When Cd on the Mg site in B2 MgAg (substituted fraction x = 1/16) is calculated with DFT-r2SCAN, the density of states within about 0.4 eV of the Fermi level is 0.262 states/eV per atom.
When N on the O site in rutile RuO<sub>2</sub> (substituted fraction x = 1/16) is calculated with LAK, the density of states within about 0.4 eV of the Fermi level is 0.554 states/eV per atom.
We ran optB86b-vdW on Ag on the Zn site in LiZn<sub>3</sub> intermetallic (space group P6<sub>3</sub>/mmc) (dopant: Ag, 8.33%) (remark: doubtful: the k-mesh, or the interpolation on it, may be too coarse) and found that its density of states within about 0.4 eV of the Fermi level is 0.269 states/eV per atom.
When Nb2W2Mo (space group I4/mmm) is calculated with DFT (LDA), the density of states within about 0.4 eV of the Fermi level is 0.511 states/eV per atom.
When Bi on the Fe site in FeAl<sub>2</sub>O<sub>4</sub> spinel (substituted fraction x = 1/4) is calculated with DFT-PBEsol (remark: doubtful), the density of states within about 0.4 eV of the Fermi level is 0.336 states/eV per atom and the spin polarisation near the Fermi level is -38.71 %.
We ran r2SCAN+D4 on Mg on the Ag site in AgCuIn<sub>4</sub> intermetallic (space group I422) (dopant: Mg, 25%) and found that its density of states within about 0.4 eV of the Fermi level is 0.349 states/eV per atom.
We ran DFT-PBE on ScTiCo<sub>4</sub> intermetallic (space group F-43m) (remark: doubtful) and found that its density of states within about 0.4 eV of the Fermi level is 1.298 states/eV per atom, its spin polarisation near the Fermi level is -37.70 % and its largest spin moment on one atom is 0.986 μB.
When H on the O site in romarchite (SnO) (25% H-doped, under -0.75% (001) epitaxial strain) is calculated with DFT (LDA), the density of states within about 0.4 eV of the Fermi level is 0.313 states/eV per atom.
We ran DFT-PBE on Mn on the Mo site in TaMo intermetallic (space group Cmmm) (dopant: Mn, 12.5%) and found that its density of states within about 0.4 eV of the Fermi level is 0.716 states/eV per atom.
We ran DFT-r2SCAN on Nb on the Ta site in tantalum tin selenide (TaSnSe<sub>4</sub>) (space group P-3m1) (dopant: Nb, 25%) (remark: doubtful) and found that its density of states within about 0.4 eV of the Fermi level is 0.502 states/eV per atom.
We ran DFT (LDA) on vanadium on the Ta site in tantalum niobium germanide (Ta<sub>2</sub>NbGe<sub>6</sub>) (space group C222) (substituted fraction x = 1/8) and found that its density of states within about 0.4 eV of the Fermi level is 0.369 states/eV per atom.
We ran LAK on lanthanum palladium antimonide (LaPd<sub>2</sub>Sb<sub>2</sub>) (space group P4/nmm) and found that its density of states within about 0.4 eV of the Fermi level is 0.360 states/eV per atom.
We ran DFT-PBEsol on yttrium scandium boride (Y<sub>3</sub>ScB<sub>8</sub>) (space group P6/mmm) and found that its density of states within about 0.4 eV of the Fermi level is 0.337 states/eV per atom and its energy of mixing from YB2 and ScB2 in the P6/mmm structure is 20.52 meV/atom.
When ReSi (space group P213) is calculated with DFT-PBEsol, the density of states within about 0.4 eV of the Fermi level is 0.605 states/eV per atom.
When AuCu3-type ScIn3 (space group Pm-3m) is calculated with DFT-PBEsol, the density of states within about 0.4 eV of the Fermi level is 0.415 states/eV per atom.
We ran LAK on a neutral vacancy on the Al sublattice (site 1 of 6) in TaNbMo<sub>2</sub>Al<sub>12</sub> intermetallic (space group Pmmm) (supercell of 32 atoms) and found that its density of states within about 0.4 eV of the Fermi level is 0.154 states/eV per atom.